Computed values

formula  space group  system  theory  density of states within about 0.4 eV of the Fermi energy [states/eV per atom]  relative energy vs. Amm2 ordering [meV per atom]
ScNb2VB4  P1, no. 1  ordered P1 structure with 59% unlike-atom pairs  PBE  0.430  -16.25